First-principles data

At the DFT-r2SCAN level, La2Zn2Si3 (space group Cmcm, #63) shows a main component Vzz of the EFG tensor at Zn of 2.11 ×10²¹ V/m², a ηQ(Zn) of 0.78, a magnitude of CQ(Zn) of 6.22 MHz and a highest zero-field quadrupole resonance frequency of the Zn nuclei of 1.70 MHz. According to DFT-r2SCAN, Ba4MnPu3O12 (space group Fmm2, #42) has an energy separation to the next valence band of the same spin of 0.02 eV. At the r²SCAN+rVV10 level, SrRhBi2 (space group Cmcm, #63) shows a bare intraband plasma frequency ħω_p of 3.13 eV, a minimum principal-axis bare plasma energy ħω_p,min of 2.19 eV, a lowest-energy plasmon of 13.04 eV, a plasmonic FOM (−Re ε/Im ε) at 633 nm of 0.20, a solar energy absorption of an opaque layer of 46 % and a visible light transmittance of a 10 nm film of 35 %. According to r²SCAN+rVV10 shifted to the HSE06 gap, C17H15IO2S (space group P-1) has a long-wavelength index of refraction of 1.91, an optical permittivity ε_opt of 3.65, a n at 589 nm of 2.00, an optical birefringence (λ → ∞) of 0.541, a birefringence at 589 nm of 0.691 and an Abbe value of 11.